Calculated properties

r²SCAN+rVV10 with HSE06 band edges + a hydrogenic model with r²SCAN's band mass gives tellurium at the arsenic position (Te$_\text{As}$) in ordered AlSb$_{0.75}$As$_{0.25}$ (#215) (atomically ordered alloy) (remark: spin-orbit coupling matters here, and is left out; this method missed its lab check) an E(+1/0) - E$_{VBM}$ of 1.40 eV and an E$_{CBM}$ - E(+1/0) of 0.02 eV.
r²SCAN+rVV10 with HSE06 band edges gives germanium at the selenium position (Ge$_\text{Se}$) in rhombohedral bismuth triselenide (substitutional on Wyckoff letter c (multiplicity 6), bismuth coordination number 3, mean neighbour distance 2.85 Å) (remark: spin-orbit coupling matters here, and is left out; a charge may not be stable; this method missed its lab check) an E(0/−1) - E$_{VBM}$ of 0.57 eV, an E$_{CBM}$ - E(0/−1) of 0.24 eV, an E(−1/−2) - E$_{VBM}$ of 0.67 eV and an E$_{CBM}$ - E(−1/−2) of 0.14 eV.
HSE gives the lanthanum–fluorine complex (La$_\text{Hf}$–F$_\text{O}$) in ordered Hf$_{0.5}$Zr$_{0.5}$O$_2$ (#7) (ordered alloy, ground-state structure in each charge state) (remark: not checked against measurements) an E(−1/−2) - E$_{VBM}$ of 5.29 eV, a pressure derivative of the (-1/-2) level position above the valence-band maximum of 13 meV/GPa and a ∂(E$_{CBM}$ − ε(-1/-2))/∂P of -2 meV/GPa.
r²SCAN predicts that Hf on Al's site next to interstitial O in α-Al2O3 (R-3c) (in its lowest form at each charge) (remark: one charge would lose its carrier to a band; not checked against measurements) has an E(+2/+1) - E$_{VBM}$ of 0.00 eV, a pressure derivative of the (+2/+1) level position above the valence-band maximum of -4 meV/GPa and a ∂(E$_{CBM}$ − ε(+2/+1))/∂P of 53 meV/GPa.
DD-RSH-CAM gives Ba on Si's site in HfSiO4 (I41/amd) an E(+3/+1) - E$_{VBM}$ of 2.13 eV, an E$_{CBM}$ - E(+3/+1) of 6.77 eV, an E(+1/0) - E$_{VBM}$ of 2.80 eV, an E$_{CBM}$ - E(+1/0) of 6.10 eV, an E(0/−2) - E$_{VBM}$ of 4.19 eV and an E$_{CBM}$ - E(0/−2) of 4.70 eV.
G0W0 from r²SCAN + r²SCAN relaxation energies gives Ba on Si's site in ZrSiO4 (I41/amd) (remark: the host's gap may be too narrow; the carriers probably lie mostly on the host's atoms; not converged with the cell's size; not checked against measurements) an E(+1/0) - E$_{VBM}$ of 1.37 eV.
r²SCAN+rVV10 with HSE06 band edges gives calcium at the arsenic position (Ca$_\text{As}$) in alpha-arsenic(III) telluride (4i Wyckoff site, 3 Te neighbours, mean distance 2.67 Å) (remark: spin-orbit coupling matters here, and is left out; a charge may not be stable; this method missed its lab check) an E(+1/−1) - E$_{VBM}$ of 0.04 eV and an E$_{CBM}$ - E(+1/−1) of 0.72 eV.
r²SCAN with HSE06 band edges gives cobalt at the gallium position (Co$_\text{Ga}$) in ordered Ga$_{0.75}$Al$_{0.25}$P (#215) (atomically ordered alloy) (remark: less sure for a partly filled d or f shell; this method missed its lab check) an E(+1/0) - E$_{VBM}$ of 0.23 eV, an E$_{CBM}$ - E(+1/0) of 2.06 eV, an E(0/−1) - E$_{VBM}$ of 0.59 eV and an E$_{CBM}$ - E(0/−1) of 1.69 eV.
HSE predicts that Si on Hf's site in HfO2 (Pca21) (net spin 0 μB at charge 0 and 1 μB at charge -1, in a metastable form at charge 0) has an E(0/−1) - E$_{VBM}$ of 4.95 eV and an E$_{CBM}$ - E(0/−1) of 1.14 eV.
HSE gives yttrium at the zirconium position (Y$_\text{Zr}$) in monoclinic zirconium oxide (remark: the host's gap may be too narrow; not checked against measurements) an E(+1/−1) - E$_{VBM}$ of 0.91 eV and an E$_{CBM}$ - E(+1/−1) of 4.38 eV.
r²SCAN predicts that manganese at the silicon position (Mn$_\text{Si}$) in 3C-silicon carbide (#216) (M$_{tot}$ = 3 μ_B at q = 0, M$_{tot}$ = 4 μ_B at q = -1) (remark: this method missed its lab check) has an E(0/−1) - E$_{VBM}$ of 1.50 eV and an E$_{CBM}$ - E(0/−1) of 0.22 eV.
G0W0 from r²SCAN + r²SCAN relaxation energies predicts that tantalum in an interstitial position (Ta$_\text{i}$) in silicon carbodiimide nitride (#41) (remark: a lower state may be missing; spin-orbit coupling matters here, and is left out; less sure for a partly filled d or f shell; an unsure finite-size correction; the carriers may be the host's own; a charge may not be stable; the host's gap may be too narrow; not converged with the cell's size; not checked against measurements) has an E(−1/−3) - E$_{VBM}$ of 5.97 eV.
HISS predicts that As on C's site next to a vacancy of C in C (Fd-3m) (net spin 1 μB at charge 0 and 0 μB at charge -1) (remark: this method missed its lab check) has an E(0/−1) - E$_{VBM}$ of 1.54 eV and an E$_{CBM}$ - E(0/−1) of 4.48 eV.
DD-RSH-CAM gives carbon in an interstitial position (C$_\text{i}$) in sphalerite (zinc(II) sulfide) (remark: a lower state may be missing; this method missed its lab check) an E(+1/0) - E$_{VBM}$ of 1.83 eV, an E$_{CBM}$ - E(+1/0) of 2.26 eV, an E(0/−1) - E$_{VBM}$ of 3.04 eV, an E$_{CBM}$ - E(0/−1) of 1.05 eV, an E(−1/−2) - E$_{VBM}$ of 3.51 eV and an E$_{CBM}$ - E(−1/−2) of 0.58 eV.
HSE predicts that silicon in an interstitial position (Si$_\text{i}$) in ordered ZnSe$_{0.25}$S$_{0.75}$ (#215) (atomically ordered alloy) (remark: a lower state may be missing; the host's gap may be too narrow; this method missed its lab check) has an E(+2/0) - E$_{VBM}$ of 1.60 eV and an E$_{CBM}$ - E(+2/0) of 1.43 eV.
HSE gives niobium at the antimony position (Nb$_\text{Sb}$) in stibnite antimony(III) sulfide (#62) (substitutional on Wyckoff letter c (multiplicity 4), sulfur coordination number 5, mean neighbour distance 2.70 Å) (remark: less sure for a partly filled d or f shell) an E(+2/+1) - E$_{VBM}$ of 0.99 eV, an E$_{CBM}$ - E(+2/+1) of 0.85 eV, an E(+1/0) - E$_{VBM}$ of 1.27 eV, an E$_{CBM}$ - E(+1/0) of 0.57 eV, an E(0/−2) - E$_{VBM}$ of 1.49 eV and an E$_{CBM}$ - E(0/−2) of 0.34 eV.
r²SCAN with HSE06 band edges predicts that rhodium at the boron position (Rh$_\text{B}$) in cubic boron phosphide (remark: less sure for a partly filled d or f shell; a charge may not be stable; not converged with the cell's size) has an E(0/−1) - E$_{VBM}$ of 1.86 eV and an E$_{CBM}$ - E(0/−1) of 0.10 eV.
r²SCAN+rVV10 with spin–orbit coupling gives CH on Se's site in free-standing monolayer 1T-HfSe2 (remark: depends on the cell's size; such values missed their lab check) an E(+1/0) - E$_{VBM}$ of -0.83 eV, an E$_{CBM}$ - E(+1/0) of 1.61 eV and a (+1/0) charge transition level relative to the vacuum level of -6.54 eV.
r²SCAN gives bismuth at the yttrium position (Bi$_\text{Y}$) in cubic yttrium(III) oxide (#206) (Y site in a shell of 6 O, mean radius 2.28 Å, charge states +2 and +1 with net moments of 0 μB and 1 μB respectively) (remark: one charge is never the lowest (negative U); this method missed its lab check) an E(+2/+1) - E$_{VBM}$ of 1.16 eV and an E$_{CBM}$ - E(+2/+1) of 3.51 eV.
r²SCAN gives Ni on B's site in BN (F-43m) (net spin 2 μB at charge -1 and 1 μB at charge -2) (remark: this method missed its lab check) an E(−1/−2) - E$_{VBM}$ of 4.44 eV and an E$_{CBM}$ - E(−1/−2) of 0.56 eV.
HSE gives palladium at the yttrium position (Pd$_\text{Y}$) in rhombohedral yttrium oxyfluoride (#166) (remark: less sure for a partly filled d or f shell; a charge may not be stable; the host's gap may be too narrow) an E(+1/0) - E$_{VBM}$ of 1.35 eV, an E$_{CBM}$ - E(+1/0) of 5.29 eV, an E(0/−1) - E$_{VBM}$ of 1.57 eV and an E$_{CBM}$ - E(0/−1) of 5.07 eV.
HSE predicts that Si on Mo's site in free-standing monolayer 2H-MoS2 (remark: a charge is only barely stable; such values missed their lab check) has an E(+1/0) - E$_{VBM}$ of 0.13 eV, an E$_{CBM}$ - E(+1/0) of 2.10 eV and a (+1/0) charge transition level relative to the vacuum level of -6.25 eV.
DD-r²SCAN gives iridium at the gallium position (Ir$_\text{Ga}$) in gallium(III) phosphide (spin-polarized, total moment 0 μB at charge state 0 and 1 μB at charge state -1, not the lowest-energy structure but a metastable one at charge state -1) (remark: the spin is unsure; a lower electronic state was found) an E(0/−1) - E$_{VBM}$ of 1.25 eV and an E$_{CBM}$ - E(0/−1) of 1.10 eV.
r²SCAN+rVV10 with HSE06 band edges gives aluminum in an interstitial position (Al$_\text{i}$) in ordered Mg$_{0.75}$Cd$_{0.25}$Te (#215) (atomically ordered alloy) (remark: a lower state may be missing; spin-orbit coupling matters here, and is left out; an unsure finite-size correction; the host's gap may be too narrow) an E(+3/+1) - E$_{VBM}$ of 1.14 eV and an E$_{CBM}$ - E(+3/+1) of 1.61 eV.
DD-PBE0 on r²SCAN geometries predicts that an extra Au atom in organosilicate glass (SiCOH), CH$_2$ bridge fraction 25% (ground-state site in each structural model, averaged over models) (remark: not checked against measurements; the glass is a bond-switching model; this method may prefer other sites) has an E(+3/+1) - E$_{VBM}$ of 1.47 eV and an E(+1/0) - E$_{VBM}$ of 4.26 eV.
r²SCAN predicts that the hydrogen–vacancy complex (H$_\text{i}$–Vac$_\text{O}$) in alpha-quartz silicon dioxide (#154) (M$_{tot}$ = 0 μ_B at q = +3, M$_{tot}$ = 1 μ_B at q = +2) (remark: one charge is never the lowest (negative U); the pair isn't bound at some charges; an unsure charge correction; this method missed its lab check) has an E(+3/+2) - E$_{VBM}$ of 2.28 eV and an E$_{CBM}$ - E(+3/+2) of 4.33 eV.
r²SCAN+rVV10 gives H_ad–Cr_Mo complex, free-standing 2H-phase MoSe$_2$ single layer (remark: the same atoms are lower as another defect; such values missed their lab check) an E(+1/0) - E$_{VBM}$ of 0.03 eV, an E$_{CBM}$ - E(+1/0) of 1.54 eV, a (+1/0) charge transition level relative to the vacuum level of -5.55 eV, an E(0/−1) - E$_{VBM}$ of 1.35 eV, an E$_{CBM}$ - E(0/−1) of 0.22 eV and a (0/-1) charge transition level relative to the vacuum level of -4.23 eV.
r²SCAN+rVV10 with HSE06 band edges + a hydrogenic model with r²SCAN's band mass predicts that Br on S's site in Ge4Se3S (P-1) (an ordered alloy) (remark: this method missed its lab check) has an E(+1/0) - E$_{VBM}$ of 1.44 eV and an E$_{CBM}$ - E(+1/0) of 0.01 eV.
DD-RSH-CAM gives silver at the boron position (Ag$_\text{B}$) in Al$_7$BN$_8$ (#8) (atomically ordered alloy) (remark: less sure for a partly filled d or f shell) an E(+1/0) - E$_{VBM}$ of 1.20 eV, an E$_{CBM}$ - E(+1/0) of 4.69 eV, an E(0/−1) - E$_{VBM}$ of 1.66 eV, an E$_{CBM}$ - E(0/−1) of 4.24 eV, an E(−1/−2) - E$_{VBM}$ of 2.38 eV and an E$_{CBM}$ - E(−1/−2) of 3.51 eV.
DD-r²SCAN predicts that carbon at the oxygen position (C$_\text{O}$) in rutile stannic oxide (#136) (M$_{tot}$ = 0 μ_B at q = 0, M$_{tot}$ = 1 μ_B at q = -1) (remark: one charge is never the lowest (negative U); a lower electronic state was found) has an E(0/−1) - E$_{VBM}$ of 2.58 eV and an E$_{CBM}$ - E(0/−1) of 1.41 eV.
r²SCAN+rVV10 with HSE06 band edges predicts that strontium at the gallium position (Sr$_\text{Ga}$) in ordered Ga$_{0.5}$Al$_{0.5}$Sb (#115) (atomically ordered alloy) (remark: spin-orbit coupling matters here, and is left out; this method missed its lab check) has an E(0/−1) - E$_{VBM}$ of 0.09 eV and an E$_{CBM}$ - E(0/−1) of 1.00 eV.
HSE predicts that Br on Se's site in free-standing monolayer 1T-PtSe2 (remark: a charge is only barely stable; such values missed their lab check) has an E(0/−1) - E$_{VBM}$ of 1.84 eV, an E$_{CBM}$ - E(0/−1) of 0.14 eV and a (0/-1) charge transition level relative to the vacuum level of -4.29 eV.